Simulation summary

- Hg5SeTe4 (I-4, tetragonal), (100) face, film thickness 15.3 Å: HSE06 ionization energy 5.59 eV
- In2CuAu3Sn3 (P3m1, trigonal), (11-20) face, film thickness 9.2 Å: N12 work function 3.95 eV
- VZn5Pt3 (Imm2, orthorhombic): r2SCAN (remark: doubtful: the cell and its end members may not have kept one structure) energy of mixing from VZn8 and VPt8 in the I4/mmm structure -338.3 meV/atom
- Ca6RuO8 (I4/mmm), neutral H interstitial, 30-atom cell, from the pure elements: LDA (remark: doubtful: it includes the strain energy of another functional's geometry) formation energy 0.23 eV
- Nb3Pd2 (I4/mmm, tetragonal), (101) face, film thickness 8.3 Å: r²SCAN+SOC work function 4.21 eV
- TiMo3Ga2C2 (P3m1, trigonal): LDA density of states within about 0.4 eV of the Fermi level 0.504 states/eV per atom
- In4Ga3N7 (Cm), S substituting for N (site 6 of 7), 1 in 21: LDA (remark: doubtful: it includes the strain energy of another functional's geometry) substitution energy 0.59 eV
- Ca2Rh (I4/mcm, tetragonal), (101) face, film thickness 6.9 Å: PBEsol density of states within about 0.2 eV of the Fermi level 0.875 states/eV per atom